DFT results

| crystal | case | method | remark | result |
|---|---|---|---|---|
| acetic acid adsorbed on fluorinated α-Al2O3(1-102), with 8.2 terminal F and 8.2 bridging F per nm² | coverage 0.82 per nm², intact | HSE06-D3//r2SCAN+rVV10 | not checked against measurements; the surface is metastable, as it has a lower form; a bond of the surface opens | adsorbate binding energy E$_{b}$ (more negative = stronger binding) -2.41 eV |
| aminated m-HfO$_{2}$(001) (3.8 bridging NH$_{2}$, 3.8 bridging OH per nm²) with adsorbed N$_{2}$H$_{4}$ | coverage 0.95 per nm², intact | RPBE-D3//r2SCAN+rVV10 | not checked against measurements; the surface is metastable, as it has a lower form | adsorbate binding energy E$_{b}$ (more negative = stronger binding) -0.96 eV |
| Al(N(CH3)2)3 adsorbed on Al-terminated θ-CuAl2(001) precovered with 3.3 (Cp) per nm² | 1.83 nm² cell | RPBE//rev-vdW-DF2 | the same calculation in rev-vdW-DF2 missed its lab check on clean surfaces | adsorption energy ΔE$_{ads}$ (exothermic negative) 0.54 eV |
| Al(CH3CH(CH2)CH3)2I adsorbed on Al-terminated D023-ZrAl3(110) | - | RPBE//rev-vdW-DF2 | the same calculation in rev-vdW-DF2 missed its lab check; some starts fell apart, so it may be short-lived | adsorption energy ΔE$_{ads}$ (exothermic negative) -0.24 eV; formation energy taking Al(s), CH$_{4}$(g), HI(g) and H$_{2}$(g) as the reference states 5.10 eV |